Calculated properties

r2SCAN meta-GGA run on Ba3Pt2Sn7 [Cmmm] finished: elastic constant (C44) = 23.0 GPa, elastic constant (C55) = 32.3 GPa, elastic constant (C66) = 28.2 GPa